Computed values

[r2SCAN meta-GGA] MgTiIrZn intermetallic (F-43m): ΔEf = -0.53 eV per atom
[DFT (PBEsol)] Ti2GaZn3 (R-3m): ΔEf = -0.28 eV per atom
[DFT (PBEsol)] Fe6ScAlN (P4/mmm), 2 + 2 superlattice: ΔEf = -0.26 eV per atom
[MS0] Zr2Ta2FeCo intermetallic (P422), m/n superlattice, m = 2, n = 2 (remark: doubtful: it includes the strain energy of another functional's geometry): ΔEf = -0.12 eV per atom
[DFT (PBEsol)] Fe6SiGe (P-4m2), m/n superlattice, m = 2, n = 2: ΔEf = -0.22 eV per atom
[PBEsol+D3(BJ)] chalcopyrite magnesium silicon phosphide (remark: doubtful: it includes the strain energy of another functional's geometry): ΔEf = -0.39 eV per atom
[r2SCAN meta-GGA] manganese aluminum gallium germanide Mn2Al4GaGe (P-6m2), m/n superlattice, m = 1, n = 1 (remark: doubtful): ΔEf = -0.09 eV per atom
[rSCAN] hafnium diantimonide (P4/nmm) (remark: doubtful: it includes the strain energy of another functional's geometry): ΔEf = -0.41 eV per atom
[r2SCAN meta-GGA] Na2Sr2ZnHgBi2 (P-4m2), m/n superlattice, m = 1, n = 1: ΔEf = -0.61 eV per atom
[r2SCAN meta-GGA] MoPt3 intermetallic (Pm-3m) (remark: doubtful: it includes the strain energy of another functional's geometry): ΔEf = -0.15 eV per atom
[AM05] Mo2CoNi intermetallic (Pmm2) (remark: doubtful: it includes the strain energy of another functional's geometry): ΔEf = -0.04 eV per atom
[DFT (PBEsol)] HfNbMn2 (P4/mmm): ΔEf = -0.19 eV per atom